formula  case  theory  remark  binding energy (positive if bound) relative to 2 separate atoms of interstitial F 4.7 Å into the amorphous Si3N4 (Fermi level at the VBM of GaN) [eV]  binding energy (positive if bound) relative to 2 separate atoms of interstitial F 4.7 Å into the amorphous Si3N4 (Fermi level at mid-gap of GaN) [eV]  binding energy (positive if bound) relative to 2 separate atoms of interstitial F 4.7 Å into the amorphous Si3N4 (Fermi level at the CBM of GaN) [eV]
missing nitrogen atom with 2 added fluorine atoms near the interface of Si$_{3}$N$_{4}$ with the polar faces of GaN  1.4 Å into the amorphous Si3N4 from interface 2, the N face, (000-1), of GaN against Si3N4  r2SCAN meta-GGA  one site in one model; not checked against measurements  5.76  3.28  1.82